Within PBE, TaMoW2CN3 in P3m1 is found to have an electronic density of states near the Fermi level (within about 0.4 eV) of 0.315 states/eV per atom and an enthalpy of mixing ΔH_mix from the P3m1 end members TaMo3CN3 and TaW3CN3 of -35.31 meV atom⁻¹.
Within r2SCAN+rVV10, Au_Ni in C16 NiZr2 (sublattice concentration 1/8) is found to have an electronic density of states near the Fermi level (within about 0.4 eV) of 1.092 states/eV per atom.
Within GFN1-xTB (tight binding), Va_Mo^{×} (site 1 of 2) in hexagonal Mo3NbS8 in P-6m2, hexagonal (calculated in a cell of 36 atoms) (remark: doubtful: it relaxed to a cell whose proportions differ from the given one's by over 8%) is found to have an electronic density of states near the Fermi level (within about 0.4 eV) of 0.462 states/eV per atom.
Within LDA, Se_Te in hexagonal TaTe2 in P63/mmc, hexagonal (sublattice concentration 1/16) (remark: doubtful: the cells may differ in a second way, such as a distortion that only some of them made, so their differences needn't come from the stated change) is found to have an electronic density of states near the Fermi level (within about 0.4 eV) of 0.605 states/eV per atom.
hexagonal VNb3C2N2 in P-6m2, hexagonal was studied in PBEsol, where its electronic density of states near the Fermi level (within about 0.4 eV) equals 0.475 states/eV per atom.
Hf_Ta (6-fold site) in hexagonal NbTa2N3 in P-62c, hexagonal (sublattice concentration 1/12) was studied in PBEsol, where its electronic density of states near the Fermi level (within about 0.4 eV) equals 0.098 states/eV per atom.
Within PBEsol, In2TeSe in P4/mmm is found to have an electronic density of states near the Fermi level (within about 0.4 eV) of 0.385 states/eV per atom, a Hill-averaged shear modulus G_H of 23.82 GPa, a Hill-averaged Young's modulus of 62.06 GPa, an enthalpy of mixing ΔH_mix from the Fm-3m end members InTe and InSe of 26.27 meV atom⁻¹, a ν_H of 0.303 and a polycrystalline longitudinal sound velocity of 3.542 km/s.
cubic SnPtMgLi in F-43m, cubic was studied in RPBE, where its electronic density of states near the Fermi level (within about 0.4 eV) equals 0.256 states/eV per atom.
Within PBE, Cu2SSe in P3m1 is found to have an electronic density of states near the Fermi level (within about 0.4 eV) of 0.328 states/eV per atom.
Sb_Si (next to 4 Si) in hexagonal SnSi3 in P-6m2, hexagonal (sublattice concentration 1/24) was studied in PBE, where its electronic density of states near the Fermi level (within about 0.4 eV) equals 0.142 states/eV per atom.
Within LDA, Va_Hf^{×} (site 1 of 2) in monoclinic TiZrHf2Si4 in Pm, monoclinic (calculated in a cell of 32 atoms) is found to have an electronic density of states near the Fermi level (within about 0.4 eV) of 0.408 states/eV per atom.
monoclinic CdCoSb4 in P21/c, monoclinic was studied in PBE, where its electronic density of states near the Fermi level (within about 0.4 eV) equals 0.663 states/eV per atom.